Compound; Symmetry; Case; Functional; Remark; Result
Hf4NbMoN6; Amm2, No. 38; -; PBEsol; -; energy of formation -1.52 eV/atom
V15Mn; Cmmm, No. 65; -; r²SCAN+rVV10; -; density of states within about 0.4 eV of the Fermi level 1.426 states/eV per atom
BiSbSSeTe; C2/m, No. 12; -; r²SCAN+D3(BJ); -; volume 29.0 Å³/atom
CaNi4Si6; I-42m, No. 121; (001)-oriented surface, slab thickness = 12.6 Å; PBEsol; -; density of states within about 0.2 eV of the Fermi level 0.350 states/eV per atom
CaCu2Si; R-3m, No. 166; (10-10)-oriented surface, slab thickness = 4.7 Å; LDA; doubtful: it includes the strain energy of another functional's geometry; surface energy 1.33 J/m2
Ta4N5; -; thin (100)-oriented layer, t ≈ 14 Å, outermost N atoms replaced with C; optPBE-vdW; -; density of states within about 0.2 eV of the Fermi level 0.300 states/eV per atom
Ir2PtCuAl8; P422, No. 89; Pt(Ir)^0 (next to 8 Al and 2 Cu), 24-atom supercell, elemental reference states; PBEsol; -; defect formation energy -0.14 eV
Pb2ZrNbO6; R3m, No. 160; Cu(Pb) (site 1 of 2), 1 out of 8; HSE06; doubtful: the cell isn't fully relaxed; substitution energy -0.20 eV